DFT results

| compound | space group | functional | calculated electronic band gap [eV] |
|---|---|---|---|
| Ba2LuWO6 | C2/m | HSE06 | 0.00 |
| Ag2InAlSe4 | I-4 | TM | 0.80 |